a-InGaZnO$_4$ at a low density of 5.24 g/cm³, Zn atom (bonded to 4 O; 2.81 Å from the defect) at interstitial H (charge -1; as H on metal; nearest metals Ga at 1.6 Å, Zn at 2.4 Å, Zn at 2.4 Å, Zn at 2.8 Å and In at 3.0 Å) / HSE06 on r2SCAN geometries (remark: such values missed their lab check; a learned potential made the glass; usually not the lowest form at this charge) / quadrupole coupling C_Q of ⁶⁷Zn 23.4 MHz